Computed values

Within DFT (PBEsol), GaCoIr₂ (P4/mmm, #123) (remark: not the ground state) is found to have an elastic constant C33 of 395.0 GPa, an elastic constant C44 of 157.6 GPa and a largest spin moment on one atom of 1.137 μB.
Sc4AgZn (P4/mmm) was studied in DFT (PBEsol), where its elastic constant C33 equals 92.75 GPa, its elastic constant C44 equals 50.45 GPa, its Drude plasma energy (mean over directions) equals 2.814 eV, its Drude plasma energy (in the basal plane) equals 2.937 eV, its Drude plasma energy (along c) equals 2.551 eV and its resistivity times mean free path, ρλ (mean over directions) equals 14.03 10⁻¹⁶ Ω m².
ZnCuRu (P4/nmm, #129) was studied in DFT (PBEsol), where its elastic constant C33 equals 182.5 GPa, its elastic constant C44 equals 114.3 GPa, its Poisson's ratio (Hill average) equals 0.302, its longitudinal speed of sound in a polycrystal equals 5.346 km/s, its transverse speed of sound in a polycrystal equals 2.849 km/s and its elastic Debye temperature equals 406.0 K.
Ti3S4Te2 (P-3m1) was studied in r²SCAN+rVV10, where its elastic constant C33 equals 40.26 GPa, its elastic constant C44 equals 11.74 GPa and its Poisson's ratio (Hill average) equals 0.234.
Within DFT (PBEsol), Ag₄V₃ (P6/mmm, #191) is found to have an elastic constant C33 of 252.6 GPa, an elastic constant C44 of 33.10 GPa, a Poisson's ratio (Hill average) of 0.353, a longitudinal speed of sound in a polycrystal of 4.803 km/s, a transverse speed of sound in a polycrystal of 2.286 km/s and an elastic Debye temperature of 310.0 K.
Within vdW-DF2, Zr₂Ge (P4/nmm, #129) is found to have an elastic constant C33 of 216.8 GPa, an elastic constant C44 of 50.03 GPa and a Poisson's ratio (Hill average) of 0.299.
Cu₂AgMg₃ (P-3m1, #164) was studied in DFT (PBEsol), where its elastic constant C33 equals 157.8 GPa, its elastic constant C44 equals 30.44 GPa, its Drude plasma energy (mean over directions) equals 8.404 eV, its Drude plasma energy (in the basal plane) equals 8.438 eV, its Drude plasma energy (along c) equals 8.335 eV and its resistivity times mean free path, ρλ (mean over directions) equals 8.579 10⁻¹⁶ Ω m².
PtOsCaSi₂ (I-4m2, #119) was studied in HSE06 hybrid DFT, where its elastic constant C33 equals 231.7 GPa, its elastic constant C44 equals 85.76 GPa, its Poisson's ratio (Hill average) equals 0.231, its longitudinal speed of sound in a polycrystal equals 5.431 km/s, its transverse speed of sound in a polycrystal equals 3.213 km/s and its elastic Debye temperature equals 413.6 K.
Within DFT (PBEsol), VHfCS (P-6m2, #187) is found to have an elastic constant C33 of 369.1 GPa, an elastic constant C44 of 155.1 GPa, a Poisson's ratio (Hill average) of 0.227, a longitudinal speed of sound in a polycrystal of 6.489 km/s, a transverse speed of sound in a polycrystal of 3.857 km/s and an elastic Debye temperature of 545.3 K.
Li₂CsAs (R-3m, #166) was studied in vdW-DF2, where its elastic constant C33 equals 36.10 GPa, its elastic constant C44 equals 3.80 GPa and its Poisson's ratio (Hill average) equals 0.242.
Within HSE06 hybrid DFT, Ca₂SrSi (P4/mmm, #123) is found to have an elastic constant C33 of 38.44 GPa, an elastic constant C44 of 15.75 GPa, a Poisson's ratio (Hill average) of 0.222, a longitudinal speed of sound in a polycrystal of 4.349 km/s, a transverse speed of sound in a polycrystal of 2.599 km/s and an elastic Debye temperature of 262.3 K.
Within DFT (PBEsol), RhTi₂C (P6₃/mmc, #194) is found to have an elastic constant C33 of 377.0 GPa, an elastic constant C44 of 51.44 GPa, a Poisson's ratio (Hill average) of 0.325, a longitudinal speed of sound in a polycrystal of 6.774 km/s, a transverse speed of sound in a polycrystal of 3.449 km/s and an elastic Debye temperature of 497.5 K.